| formula | symmetry | system | method | result |
|---|---|---|---|---|
| ordered AlP0.75As0.25 | Amm2, orthorhombic | - | PET-OMat-S (machine-learned potential) | lowest optical phonon at the zone centre (negative if imaginary) 81.60 cm⁻¹ |
| Ba3Ti2SnO9 | Cmmm, orthorhombic | - | rigid-ion Morse (force field) | bulk modulus 160 GPa |
| LuScAl2O6 | P4/mmm | - | PBEsol | mean electron effective mass 0.68 m_e |
| Sr4As2O | I4/mmm, tetragonal | -1.5% uniaxial strain along [110] | HSE06@PBE | calculated smallest direct gap 1.980 eV |